r²SCAN run on beta-Si3N4, point defect Hf_Si, charge 0 finished: Bader charge of N (one atom 3.4 Å from the defect's centre) = -2.31 e, Bader charge of N (one atom 4.6 Å from the defect's centre) = -2.32 e
r²SCAN run on wurtzite AlN in P63mc, Mg on Al's site, charge -1 finished: Bader charge of N (mean over 3 atoms 2.0 Å from the defect's centre) = -2.37 e, Bader charge of N (one atom 2.1 Å from the defect's centre) = -2.38 e, Bader charge of N (one atom 3.1 Å from the defect's centre) = -2.40 e, Bader charge of Al (mean over 11 atoms 3.1 Å from the defect's centre) = 2.40 e
r²SCAN on r²SCAN+rVV10 geometries run on bare Mo(110), N atom (bonded to 2 C and Ti, and to Mo of the surface; one of 3 alike) of intact adsorbed Ti(NMe2)4, coverage 0.89 per nm² finished: Bader charge of N (ground state) = -1.27 e, Bader charge of N (with the core hole, counting its charge) = -1.22 e, adsorbate's gain of Bader electrons with the core hole (which overstates the charge transfer) = 0.65, range of the initial-state N 1s shifts over the like atoms (highest less lowest) = 0.14 eV
r²SCAN on r²SCAN+rVV10 geometries run on hydroxylated α-cristobalite SiO2(101) (single silanols, 4.9 OH/nm²), N atom (in C6H16MoN3; bonded to C and Mo) of the adsorbed product of the step O-Mo(NtBu)2(NMe2)* → O-Mo(NtBu)(NMe2)(NH)* + Me2C=CH2 (earlier: Mo(NtBu)2(NMe2)2 binds at O-H and loses NMe2 as HNMe2), coverage 0.61 per nm² (remark: the product may have lower forms) finished: Bader charge of N (ground state) = -1.14 e, Bader charge of N (with the core hole, counting its charge) = -1.06 e, adsorbate's gain of Bader electrons with the core hole (which overstates the charge transfer) = 0.17